According to DD-r2SCAN, a vacancy of C next to interstitial H in 4H-SiC (P63mc) (on the quasi-cubic site of C, net spin 0 μB at charge +1 and 1 μB at charge 0) has an offset ΔQ of the potential energy curve minima for charge states +1 and 0 of 1.11 amu^½ Å and a peak atomic displacement for the +1/0 charge-state pair of 0.10 angstrom. At the DD-r2SCAN level, the F$_\text{O}$–H$_\text{i}$ pair in ordered Hf$_{0.5}$Zr$_{0.5}$O$_{2}$ (#7) (O site, CN = 1 Hf + 2 Zr, ⟨d⟩ = 2.11 Å, M = 1 μB (q = -1) and 0 μB (q = -2)) (remark: one charge is never the lowest (negative U)) shows an offset ΔQ of the potential energy curve minima for charge states -1 and -2 of 7.90 amu^½ Å and a peak atomic displacement for the -1/-2 charge-state pair of 1.00 angstrom. At the DD-r2SCAN level, the C$_\text{Si}$–F$_\text{i}$ pair in silicon-I (total spin moment of 1 μB in the 0 charge state and 0 μB in the -1 charge state, with a metastable structure in the -1 charge state) (remark: one charge is never the lowest (negative U); one charge would lose its carrier to a band) shows an offset ΔQ of the potential energy curve minima for charge states 0 and -1 of 1.95 amu^½ Å and a peak atomic displacement for the 0/-1 charge-state pair of 0.31 angstrom. At the hybrid DFT (HSE06) level, Va$_\text{Ga}$ in cubic gallium antimonide (μ$_{tot}$(q = -2) = 1 μB, μ$_{tot}$(q = -3) = 0 μB) shows an offset ΔQ of the potential energy curve minima for charge states -2 and -3 of 2.49 amu^½ Å and a peak atomic displacement for the -2/-3 charge-state pair of 0.09 angstrom. According to HISS, Ag$_\text{Zr}$ in monoclinic zirconium dioxide (#14) (μ$_{tot}$(q = -2) = 1 μB, μ$_{tot}$(q = -3) = 0 μB) has an offset ΔQ of the potential energy curve minima for charge states -2 and -3 of 4.63 amu^½ Å and a peak atomic displacement for the -2/-3 charge-state pair of 0.41 angstrom. At the DFT (r2SCAN) level, Cu$_\text{Al}$ in alpha-aluminum oxide (#167) (μ$_{tot}$(q = +1) = 1 μB, μ$_{tot}$(q = 0) = 2 μB) shows an offset ΔQ of the potential energy curve minima for charge states +1 and 0 of 0.87 amu^½ Å and a peak atomic displacement for the +1/0 charge-state pair of 0.08 angstrom. According to hybrid DFT (HSE06), F$_\text{i}$ in α-quartz silica (total spin moment of 0 μB in the +1 charge state and 1 μB in the 0 charge state, with a metastable structure in the +1 charge state) (remark: the same atoms are lower as another defect) has an offset ΔQ of the potential energy curve minima for charge states +1 and 0 of 6.48 amu^½ Å and a peak atomic displacement for the +1/0 charge-state pair of 0.83 angstrom. According to DFT (r2SCAN), C$_\text{O}$ in tetragonal rutile tin dioxide (μ$_{tot}$(q = +3) = 1 μB, μ$_{tot}$(q = +2) = 0 μB) (remark: it has rearranged away from the named sites; the same atoms are lower as another defect) has an offset ΔQ of the potential energy curve minima for charge states +3 and +2 of 10.18 amu^½ Å and a peak atomic displacement for the +3/+2 charge-state pair of 0.73 angstrom. According to hybrid DFT (HSE06), Ir on Ga's site in β-Ga2O3 (C2/m) (on the Ga site with 6 O neighbours at a mean 2.00 Å, net spin 2 μB at charge +2 and 1 μB at charge +1) has an offset ΔQ of the potential energy curve minima for charge states +2 and +1 of 1.38 amu^½ Å and a peak atomic displacement for the +2/+1 charge-state pair of 0.08 angstrom. According to DD-r2SCAN, the Be$_\text{C}$–O$_\text{C}$ pair in carbon (#227) (μ$_{tot}$(q = -1) = 1 μB, μ$_{tot}$(q = -2) = 0 μB) has an offset ΔQ of the potential energy curve minima for charge states -1 and -2 of 0.63 amu^½ Å and a peak atomic displacement for the -1/-2 charge-state pair of 0.14 angstrom. At the DD-r2SCAN level, the Lu$_\text{Hf}$–Va$_\text{O}$ pair in monoclinic hafnia (#14) (on O bonded to 3 Hf at 2.08 Å on average, magnetization 0 μB per cell at charge +1 and 1 μB per cell at charge 0, not the lowest-energy form at charge 0) shows an offset ΔQ of the potential energy curve minima for charge states +1 and 0 of 3.67 amu^½ Å and a peak atomic displacement for the +1/0 charge-state pair of 0.27 angstrom.